Simulation summary

CuIn2SnO6 (P-6m2); r²SCAN; near-Fermi-level density of states (DOS, window half-width ≈ 0.2 eV) 0.092 states/eV per atom; spin polarization P close to the Fermi level -54.11 %; maximum atom-resolved spin moment 0.720 μB